Simulation summary

At the DFT-HSE06 level, Ga on As's site near the interface of Al2O3 on cation-terminated In0.5Ga0.5As(001) (7.9 Å into the In0.5Ga0.5As from interface 2, the lower cation-terminated (001) face of In0.5Ga0.5As against Al2O3, at a site bonded to 2 Ga + 2 In) (remark: one site in one model; one charge is only metastable; this method missed its lab check) shows a defect level above the In0.5Ga0.5As VBM for a change of charge from -1 to -2 with atoms frozen in the initial-state geometry of 1.00 eV, an E(q = -2, geometry of q = -1) − E(q = -2, relaxed geometry) of 0.24 eV, a defect level above the In0.5Ga0.5As VBM for a change of charge from -2 to -1 with atoms frozen in the initial-state geometry of 0.54 eV, an E(q = -1, geometry of q = -2) − E(q = -1, relaxed geometry) of 0.23 eV and a configuration-coordinate difference ΔQ between the -1 and -2 charge states of 3.6 amu^½ Å.